Simulation summary

- clean (110) surface of tungsten, (cyclopentadienyl)tris(dimethylamido)hafnium adsorbed on a full inhibitor layer of C6H6 (bound by C6H6 → C6H5* + ½ H2; 2.7 per nm²), 1.48 nm² supercell: transition-state theory on optB88-vdW//r2SCAN+rVV10 (remark: not checked against measurements; with estimated vibrations) Arrhenius activation energy of molecular desorption at 250 °C 0.94 eV, log10 of the molecular desorption rate constant in s⁻¹ at 150 °C 7.9, log10 of the molecular desorption rate constant in s⁻¹ at 250 °C 10.0, log10 of the molecular desorption rate constant in s⁻¹ at 350 °C 11.5
- a-Si3N4 with 4.3 NH2/nm² and 4.3 NH/nm², MoCl5 adsorbed on a full inhibitor layer of 1,2,4-triazole (bound by triazole + NH2* → C2H2N3* + NH3; 3.4 per nm²), less one molecule per cell,, 1.16 nm² supercell: transition-state theory on r2SCAN+rVV10 (remark: not checked against measurements; one patch of a glass that a learned potential made; the slab has a lower form; with estimated vibrations) Arrhenius activation energy of molecular desorption at 400 °C 1.59 eV, log10 of the prefactor of molecular desorption in s⁻¹ at 400 °C 18.2, log10 of the molecular desorption rate constant in s⁻¹ at 250 °C 2.8, log10 of the molecular desorption rate constant in s⁻¹ at 400 °C 6.2, log10 of the molecular desorption rate constant in s⁻¹ at 550 °C 8.4